DFT results

crystal & space group & system & theory & remark & direct multiphonon capture cross-section at 300 K (electron capture at charge +2) [cm²] \\
\hline
α-Al2O3 & R-3c & La on Al's site next to a vacancy of O, net spin 0 μB at charge +2 and 1 μB at charge +1, in a metastable form at charge +2 & r2SCAN + one-dimensional multiphonon theory with HSE06 coupling & other routes probably dominate; such values missed their lab check badly, and real capture can be far faster & 7.1e-23 \\